Simulation summary

| formula | symmetry | case | method | total energy per atom referenced to zero strain [meV per atom] | ⟨σ_∥⟩ (tension positive) [GPa] |
|---|---|---|---|---|---|
| NaAg2 | Fd-3m, no. 227 | +1.5% (001) biaxial strain, out-of-plane dimension fixed | MACE-MPA-0 (machine-learned potential) | 2.650 | 1.244 |